Simulation summary

## bare Co(0001) surface, surface Co atom (bonded to 9 Co, and to 2 C of the adsorbate; 0.1 Å above the adsorbate-free surface's top heavy atom; one of 2 alike) beside reacted thiophene (rearranged), coverage 1.19 per nm²
r2SCAN ΔSCF on r2SCAN+rVV10 geometries results
remark: its lab check passed, but had no case like this; other products may be lower; about the mean of a spin-split line
ΔEB(Co 2p3/2) relative to the substrate line: -0.01 eV
initial-state part of BE(Co 2p3/2) − BE(substrate Co 2p3/2): -0.09 eV
final-state (screening) contribution to the Co 2p3/2 binding energy shift from the substrate line: 0.08 eV

## bare CoSi₂(111) slab whose topmost trilayer is Si–Co–Si, surface Co atom (bonded to 7 Si, and to As of the adsorbate; 0.4 Å below the adsorbate-free surface's top heavy atom) beside intact adsorbed AsH3, coverage 0.91 per nm²
RPBE ΔSCF on r2SCAN+rVV10 geometries results
remark: its lab check passed, but had no case like this
ΔEB(Co 2p3/2) relative to the substrate line: -0.09 eV

## bare Ir(111) surface, Co atom (in C5H5Co; bonded to 5 C, and to 3 Ir of the surface) of reacted CoCp(CO)2 (split into C5H5Co (on Ir) and 2 × CO (on Ir)), coverage 0.98 per nm²
RPBE ΔSCF on r2SCAN+rVV10 geometries results
remark: not checked against measurements; other products may be lower; less sure for a transition metal in a compound
core-level Co 2p3/2 binding-energy shift (relative to Co bonded to 7 C in gaseous CoCp(CO)2, after adding the adsorbate-free surface's work function): -2.54 eV